First-principles data

Calculations on the reaction Ge-H* + Si2Cl6 → Ge-Cl* + SiH(SiCl3)Cl2 (ligand's swap with surface hydrogen; SiCl3 = trichlorosilyl) on Ge(100) (2×1) surface with two H per dimer, one on each dimer atom (1.28 nm² surface cell) with HSE06-D3(BJ)//r2SCAN+rVV10 (remark: not checked against measurements) yield an adsorption energy before reaction (negative if bound) of -0.75 eV, a reaction energy ΔE, separated reactants → separated products of 0.11 eV, a ΔE$_{rxn}$ from the separated reactants to the adsorbed products, prior to desorption of -0.60 eV and an energy required to desorb the gaseous product of 0.71 eV. With r2SCAN with semicore states, we obtain for an O atom (bonded to 3 Ga at 1.85 to 2.33 Å) in amorphous oxide of In and Ga in the atomic ratio 1:2 (pristine structure from quench run 4) (remark: such values missed their lab check; a learned potential made the glass) a NQCC C_Q for ¹⁷O of 4.09 MHz.